First-principles data

A Zn atom (neighbours O at 1.96, 1.97 and 2.04 Å; H at 1.59 Å; nearest metal Zn at 3.02 Å; 1.59 Å from the defect) at interstitial H (charge -1; as H on metal; nearest metals Zn at 1.6 Å, Ga at 2.2 Å, Ga at 2.6 Å, Ga at 3.0 Å and Zn at 3.1 Å) in amorphous In-Ga-Zn oxide (In:Ga:Zn = 1:1:4) was studied in DFT (r2SCAN) (remark: not checked against measurements; a learned potential made the glass; usually not the lowest form at this charge; includes a lasting rearrangement of the glass; without the cell's charged background, about 0.2 eV higher per unit of positive charge; with the core hole its sign may differ), where its initial-state Zn 1s binding-energy shift (relative to its element's mean in the defect-free film) equals 0.19 eV and its initial-state Zn 1s binding-energy shift (relative to the same atom without the defect) equals 0.06 eV.
Within DFT (r2SCAN), a Zn atom (bonded to 4 O; 3.29 Å from the defect) at an O vacancy with one H 2.7 Å away (charge -1; as H on metal; the missing O was bonded to 1 Ga and 2 Zn; the metals nearest to the vacant site are Ga at 1.4 Å, Zn at 1.8 Å, Ga at 2.9 Å, Zn at 3.4 Å and Ga at 3.7 Å) in amorphous InGaZnO4 with a low mass density of 5.53 g cm⁻³ (remark: not checked against measurements; a learned potential made the glass; metals trap two of the electrons, and in HSE06 such forms are almost never as stable as charge +1; without the cell's charged background, about 0.2 eV higher per unit of positive charge; with the core hole its sign may differ) is found to have an initial-state Zn 1s binding-energy shift (relative to its element's mean in the defect-free film) of 0.00 eV and an initial-state Zn 1s binding-energy shift (relative to the same atom without the defect) of 0.27 eV.